Simulation summary

Crystal  Symmetry  Functional  Average DOS within approximately ±0.2 eV of the Fermi level [states/eV per atom]  Direction-averaged ω_p [eV]  Product of resistivity and electron mean free path, averaged over directions [10⁻¹⁶ Ω m²]
InAuAs2  P2/m  DFT-r2SCAN  0.378  5.559  14.92